Compound & Symmetry & System & Theory & Result \\
\hline
L12 TiIr3 & - & Nb_Ti, sublattice concentration 1/8 & HSEsol & N(E) within ~0.4 eV of E_F 0.479 states/eV per atom \\
B2 CoAl & Pm-3m & Ge substituting for Al, 1 in 16 & DFT (LDA) & N(E) within ~0.4 eV of E_F 0.569 states/eV per atom \\
Ti5Co3 & No. 123 & Ta_Ti (site 1 of 3), sublattice concentration 1/20 & DFT (r2SCAN) & N(E) within ~0.4 eV of E_F 0.781 states/eV per atom; spin polarization ratio near the Fermi energy 21.95 %; net spin magnetic moment per cell 8.507 μB; largest on-site spin moment 1.350 μB \\
Pt2CuAl2 & No. 127 & - & DFT (PBEsol) & N(E) within ~0.4 eV of E_F 0.244 states/eV per atom \\
ordered In4.5Ga0.5Sn & No. 123 & neutral Sn_In (site 2 of 4), 24-atom supercell & DFT (PBEsol) & N(E) within ~0.4 eV of E_F 0.486 states/eV per atom \\
211 MAX phase Ti2AlC & - & - & DFT (PBEsol) & N(E) within ~0.4 eV of E_F 0.393 states/eV per atom \\
Nb2RhAu2 & Immm & neutral Nb-on-Au antisite, 35-atom cell & DFT (LDA) & N(E) within ~0.4 eV of E_F 0.738 states/eV per atom \\
Ti5Ge3 & No. 193 & Cu_Ti (15-fold site), sublattice concentration 1/20 & hybrid DFT (HSE06) & N(E) within ~0.4 eV of E_F 0.418 states/eV per atom \\
Sn6GeSi5 & Pm & Sb substituting for Si (site 3 of 5), 1 in 10 & DFT (PBEsol) & N(E) within ~0.4 eV of E_F 0.174 states/eV per atom \\
Ta2W2Mo3P7 & P3m1 & neutral Mo-on-P antisite (site 4 of 7), 56-atom cell & GAM & N(E) within ~0.4 eV of E_F 0.377 states/eV per atom \\
La2Pd3CuAl4 & No. 115 & neutral Al_Pd (4-fold site), 30-atom supercell & r2SCAN+D3(BJ)-ATM+SOC & N(E) within ~0.4 eV of E_F 0.629 states/eV per atom \\
Hf2ZrCN2 & C2/m & - & HSE12s & N(E) within ~0.4 eV of E_F 0.213 states/eV per atom \\